## amorphous InGaZnO4, Zn atom (bonded to 5 O; 3.68 Å from the defect) at an O vacancy holding one H (charge +1; as H on metal; the missing O was bonded to 3 In and 1 Zn; nearest metals In at 2.1 Å, In at 2.3 Å, In at 2.4 Å, Zn at 2.4 Å and Zn at 3.0 Å)
LAK on r²SCAN geometries results
remark: such values missed their lab check; a learned potential made the glass
⁶⁷Zn NMR quadrupolar coupling parameter C_Q: 31.3 MHz

## amorphous In-Zn mixed oxide with a molar In-to-Zn ratio of 1:3, Zn atom (bonded to 4 O at 1.92 to 1.99 Å), defect-free, quenched sample 1
LAK on r²SCAN geometries results
remark: such values missed their lab check; a learned potential made the glass
⁶⁷Zn NMR quadrupolar coupling parameter C_Q: 19.7 MHz

## amorphous In-Ga-Zn oxide (In:Ga:Zn = 1:3:6), Zn atom (bonded to 4 O; 3.62 Å from the defect) (the lower in coupling of 2 such) at interstitial H (charge +1; as a hydroxyl; nearest metals Zn at 2.2 Å, Zn at 2.4 Å, Zn at 2.4 Å, Ga at 2.6 Å and Zn at 2.8 Å)
LAK on r²SCAN geometries results
remark: such values missed their lab check; a learned potential made the glass; includes a lasting rearrangement of the glass; the sign means little, as η is near 1
⁶⁷Zn NMR quadrupolar coupling parameter C_Q: 26.1 MHz

## amorphous Ga-Zn mixed oxide with a molar Ga-to-Zn ratio of 1:5, Zn atom (bonded to 4 O; 2.95 Å from the defect) at interstitial H (charge -1; as H on metal; nearest metals Ga at 1.6 Å, Zn at 2.0 Å, Zn at 2.8 Å, Zn at 2.9 Å and Zn at 3.1 Å)
HSE06 on r²SCAN geometries results
remark: such values missed their lab check; a learned potential made the glass; usually not the lowest form at this charge; includes a lasting rearrangement of the glass
⁶⁷Zn NMR quadrupolar coupling parameter C_Q: -9.6 MHz

## amorphous Ga-Zn oxide (Ga:Zn = 2:1), Zn atom (bonded to 4 O at 2.01 to 2.04 Å), defect-free, quenched sample 2
r2SCAN results
remark: such values missed their lab check; a learned potential made the glass
⁶⁷Zn NMR quadrupolar coupling parameter C_Q: 26.3 MHz
quadrupole asymmetry parameter η: 0.17

## amorphous In-Ga-Zn oxide (In:Ga:Zn = 2:1:1), Zn atom (bonded to 4 O; 4.00 Å from the defect) at an O vacancy holding one H (charge -1; as H on metal; the missing O was bonded to 2 In and 2 Zn; nearest metals Zn at 1.5 Å, Zn at 2.1 Å, In at 2.5 Å, In at 2.5 Å and In at 2.9 Å)
r2SCAN results
remark: such values missed their lab check; a learned potential made the glass; it may ionize in a larger cell; metals trap two of the electrons, and in HSE06 such forms are almost never as stable as charge +1; includes a lasting rearrangement of the glass
⁶⁷Zn NMR quadrupolar coupling parameter C_Q: -17.5 MHz
quadrupole asymmetry parameter η: 0.21

## non-crystalline In–Ga–Zn oxide with [In]:[Ga]:[Zn] = 1:1:4, Zn atom (bonded to 4 O; 2.45 Å from the defect) at interstitial H (charge +1; as a hydroxyl; nearest metals Zn at 2.5 Å, Zn at 2.5 Å, In at 2.6 Å, Zn at 2.7 Å and In at 2.7 Å)
HSE06 on r²SCAN geometries results
remark: such values missed their lab check; a learned potential made the glass; includes a lasting rearrangement of the glass
⁶⁷Zn NMR quadrupolar coupling parameter C_Q: -16.2 MHz

## non-crystalline In–Ga–Zn oxide with [In]:[Ga]:[Zn] = 1:1:2, Zn atom (bonded to 4 O at 1.90 to 2.03 Å), defect-free, quenched sample 4
LAK on r²SCAN geometries results
remark: such values missed their lab check; a learned potential made the glass; the sign means little, as η is near 1
⁶⁷Zn NMR quadrupolar coupling parameter C_Q: -19.1 MHz

## amorphous In-Zn mixed oxide with a molar In-to-Zn ratio of 1:1, Zn atom (bonded to 4 O; 2.87 Å from the defect) at an O vacancy holding one H (charge -1; as H on metal; the missing O was bonded to 3 In and 1 Zn; nearest metals In at 1.7 Å, In at 2.3 Å, In at 2.5 Å, In at 2.5 Å and Zn at 3.5 Å)
LAK on r²SCAN geometries results
remark: such values missed their lab check; a learned potential made the glass; it may ionize in a larger cell; metals trap two of the electrons, and in HSE06 such forms are almost never as stable as charge +1
⁶⁷Zn NMR quadrupolar coupling parameter C_Q: 29.5 MHz

## non-crystalline In–Ga–Zn oxide with [In]:[Ga]:[Zn] = 4:1:1, Zn atom (bonded to 4 O; 3.61 Å from the defect) at an O vacancy holding one H (charge -1; as H on metal; the missing O was bonded to 2 In and 2 Ga; nearest metals Ga at 1.8 Å, Ga at 2.2 Å, In at 2.3 Å, In at 2.3 Å and Ga at 3.4 Å)
HSE06 on r²SCAN geometries results
remark: such values missed their lab check; a learned potential made the glass; the structure isn't a minimum in HSE06; it may ionize in a larger cell; metals trap two of the electrons, and in HSE06 such forms are almost never as stable as charge +1; the sign means little, as η is near 1
⁶⁷Zn NMR quadrupolar coupling parameter C_Q: -20.7 MHz

## amorphous Ga-Zn oxide (Ga:Zn = 5:1), Zn atom (bonded to 5 O at 2.03 to 2.16 Å), defect-free, quenched sample 1
r²SCAN with semicore states results
remark: such values missed their lab check; a learned potential made the glass
⁶⁷Zn NMR quadrupolar coupling parameter C_Q: 9.8 MHz

## amorphous In-Zn oxide (In:Zn = 1:2), Zn atom (bonded to 5 O; to 4 O without the defect; 3.87 Å from the defect) at an O vacancy (charge 0; the missing O was bonded to 1 In and 3 Zn; nearest metals In at 1.9 Å, Zn at 2.0 Å, Zn at 2.5 Å, Zn at 2.6 Å and Zn at 3.3 Å)
LAK on r²SCAN geometries results
remark: such values missed their lab check; a learned potential made the glass; the structure isn't a minimum in HSE06; includes a lasting rearrangement of the glass
⁶⁷Zn NMR quadrupolar coupling parameter C_Q: 9.8 MHz

## non-crystalline In–Ga–Zn oxide with [In]:[Ga]:[Zn] = 5:1:6, Zn atom (bonded to 4 O at 1.90 to 2.16 Å), defect-free, quenched sample 2
r2SCAN results
remark: such values missed their lab check; a learned potential made the glass; the sign means little, as η is near 1
⁶⁷Zn NMR quadrupolar coupling parameter C_Q: -23.2 MHz
quadrupole asymmetry parameter η: 0.97

## amorphous In-Zn mixed oxide with a molar In-to-Zn ratio of 1:5, Zn atom (bonded to 3 O; to 4 O without the defect; 2.80 Å from the defect) at an O vacancy holding one H (charge +1; as H on metal; the missing O was bonded to 4 Zn; nearest metals Zn at 1.9 Å, Zn at 2.0 Å, Zn at 2.0 Å, Zn at 2.8 Å and Zn at 3.1 Å)
r2SCAN results
remark: such values missed their lab check; a learned potential made the glass
⁶⁷Zn NMR quadrupolar coupling parameter C_Q: 53.4 MHz
quadrupole asymmetry parameter η: 0.26

## amorphous In-Ga-Zn oxide (In:Ga:Zn = 2:1:2), Zn atom (bonded to 4 O at 1.88 to 1.97 Å), defect-free, quenched sample 2
r2SCAN results
remark: such values missed their lab check; a learned potential made the glass
⁶⁷Zn NMR quadrupolar coupling parameter C_Q: -15.8 MHz
quadrupole asymmetry parameter η: 0.81

## amorphous Ga-Zn mixed oxide with a molar Ga-to-Zn ratio of 1:1, Zn atom (bonded to 4 O; 3.55 Å from the defect) at an O vacancy holding one H (charge -1; as H on metal; the missing O was bonded to 3 Ga; nearest metals Ga at 1.8 Å, Ga at 1.9 Å, Ga at 2.3 Å, Zn at 3.1 Å and Zn at 3.2 Å)
LAK on r²SCAN geometries results
remark: such values missed their lab check; a learned potential made the glass; metals trap two of the electrons, and in HSE06 such forms are almost never as stable as charge +1
⁶⁷Zn NMR quadrupolar coupling parameter C_Q: 17.8 MHz

## non-crystalline In–Ga–Zn oxide with [In]:[Ga]:[Zn] = 3:1:2, Zn atom (bonded to 5 O; 2.47 Å from the defect) at an O vacancy holding two H (charge 0; as two H on metals; the missing O was bonded to 2 In and 1 Ga; nearest metals In at 1.8 Å, Ga at 2.1 Å, In at 2.4 Å, Ga at 3.1 Å and Zn at 3.4 Å)
r2SCAN results
remark: such values missed their lab check; a learned potential made the glass; includes a lasting rearrangement of the glass
⁶⁷Zn NMR quadrupolar coupling parameter C_Q: -29.7 MHz
quadrupole asymmetry parameter η: 0.48

## non-crystalline In–Ga–Zn oxide with [In]:[Ga]:[Zn] = 2:2:1, Zn atom (bonded to 4 O; 3.17 Å from the defect) at interstitial H (charge -1; as H on metal; nearest metals Ga at 1.7 Å, Zn at 1.8 Å, Zn at 2.7 Å, Ga at 3.0 Å and Ga at 3.1 Å)
HSE06 on r²SCAN geometries results
remark: such values missed their lab check; a learned potential made the glass; usually not the lowest form at this charge
⁶⁷Zn NMR quadrupolar coupling parameter C_Q: -20.1 MHz